Sm3Hg5In (P63/mcm), (10-10) surface by DFT-r2SCAN (remark: on (10−10), next to Sm) -> barrier to splitting gaseous H2 in r2SCAN 0.088 eV
aluminium monoxide (Pnnm, No. 58) by DFT-r2SCAN -> magnetic moment 0.00 μB per atom